Simulation summary

Calculations on a K-on-La substitution (site 1 of 2) in LaY (space group P3m1) (12.5% K) with rSCAN yield a density of states N(E) averaged over approximately EF ± 0.4 eV of 1.490 states/eV per atom.

Calculations on the (110) surface of zinc-blende SnC (space group F-43m) (5.3 Å film, hydrogen-capped) with DFT (r2SCAN) yield an electron affinity (EA) of 2.25 eV.

With DFT-PBE, we obtain for a GaAl2Sb3(010) slab (space group Cm) (19.6 Å film) a calculated minimum direct band gap of 0.766 eV.

Calculations on the (110) surface of CuZr2 (space group I4/mmm) (4.5 Å film) with DFT-PBEsol yield a surface energy per unit area of 1.85 J/m².

Calculations on a rutile-type CaBr2(001) slab (8.8 Å film) with hybrid DFT (HSE06) yield an electron affinity (EA) of 2.05 eV.

Calculations on a MgGeAs2(010) slab (space group Pna2_1) (12.6 Å film) with PBEsol+D3 (remark: doubtful: it includes the strain energy of another functional's geometry) yield a surface energy per unit area of 0.70 J/m².

With DFT-PBE, we obtain for Cd4ZnHg3Se8 (space group Cm) a volume per atom of 29.2 Å³/atom.

With PBE+D3(BJ), we obtain for Nb2Pt2SSe7 (space group Pm) a density of states N(E) averaged over approximately EF ± 0.4 eV of 0.414 states/eV per atom.

With DFT (r2SCAN), we obtain for TaAsO5 (space group C2/c) a volume per atom of 13.6 Å³/atom.

Calculations on a neutral Al-on-Ga antisite (site 2 of 2) in InGa2AlO6 (space group R3) (40-atom cell, from the pure elements) with MACE-MPA-0 (machine-learned potential) yield an E_form of -2.81 eV.

Calculations on a L10 NiFe(110) slab (space group P4/mmm) (7.0 Å film) with RPBE yield a WF of 4.03 eV.

Calculations on a neutral vacant Cl site in CdI2-type MgCl2 (under +1% of biaxial strain in the (0001) plane, 27-atom cell) with HSE06@PBE yield a calculated max. energy gap near EF of 3.842 eV, a calculated energy of the lowest unoccupied state relative to the highest occupied state of 1.450 eV, a net spin magnetisation per cell of 1 μ_B and a maximum atom-resolved spin moment of 0.033 μ_B. As measured, undoped MgCl2 (R-3m) has a band gap of 9.2 eV.

With DFT-PBEsol, we obtain for the (111) surface of Pd (space group Fm-3m) (9.0 Å film) an average nearest-neighbor distance of 2.737 Å, a geometric slab thickness excluding atomic radii of 6.723 Å and a minimum distance between any two atoms of 2.734 Å.

With DFT-PBE, we obtain for a 2D slab of PbBrI (space group R3m) (3 layers) (remark: doubtful) an electron affinity (EA) of 3.82 eV.

Calculations on a 2D slab of CdCl2 (space group R-3m) (2 layers) with r2SCAN+D3(BJ) yield a VBM depth below vacuum of 8.39 eV.

With hybrid DFT (HSE06), we obtain for SiSe2 (space group I-42d) a calculated energy band gap of 3.40 eV. Measurements on SiSe2 (phase not stated) find a band gap of 2.4 eV.

With WC, we obtain for LaLuY2O6 (space group P3m1) (remark: doubtful: it includes the strain energy of another functional's geometry) an E_mix (ref. LaYO3 and LuYO3, both P3m1) of 20.28 meV/atom.

Calculations on a Ga-on-Si substitution in thortveitite-type Y2Si2O7 (25% Ga) with DFT (r2SCAN) yield a cell parameter a of 6.863 Å, a b-axis length of 9.152 Å, a lattice constant c of 4.841 Å, a ⟨dNN⟩ (dopant site, 4-fold coordination) of 1.815 Å and a relative change in volume per atom of 3.482 %.

With DFT (r2SCAN), we obtain for TiSiO4 (space group Cmmm) a calculated minimum direct band gap of 1.466 eV.

With DFT-PBE, we obtain for a thortveitite-type In2Ge2O7(110) slab (5.2 Å film) an electron affinity (EA) of 5.61 eV.

With PBE+D3, we obtain for a 2D slab of Bi2Sb2Se3Te3 (space group C2/m) (2 layers) an energy of cleavage of 0.43 J/m².

With GW (G0W0 from PBE), we obtain for Al6P2As3Sb (space group Cm) a calculated energy band gap of 1.87 eV.

With HSE06@PBE, we obtain for a 2D slab of SnO (space group Pmn2_1) (3 layers) a VBM depth below vacuum of 5.66 eV. In the lab, SnO (P4/nmm) shows an ionisation energy of 4.65 eV (film, p-type, measured in air, photoelectron spectroscopy in air).

With PBE+D3, we obtain for a Li2AgSn2(001) slab (space group I4_1/amd) (5.0 Å film) a surface energy per unit area of 1.09 J/m².